At the LDA level, CdPb2HgSTe3 (space group Pm) (remark: doubtful: it includes the strain energy of another functional's geometry) shows an E_mix (ref. Cd3HgSTe3 and Pb3HgSTe3, both Pm) of 41.82 meV per atom.